Simulation summary

Within PBEsol, vanadium dioxide (Cmcm, No. 63) is found to have a magnetic moment per atom of 0.33 μ_B/atom.